DFT results

## m-HfO2, Ag_{i} diffusion, path: the lowest for long-range travel, charge +1
r²SCAN results
remark: a rival form or path lies close; not checked against measurements
migration volume (positive if pressure raises the barrier): 6.1 Å3
slope of migration energy vs. tensile biaxial strain in the (001) plane: -124 meV/%
dE_m/dε (uniaxial stress ∥ [100], tensile ε > 0): -36 meV/%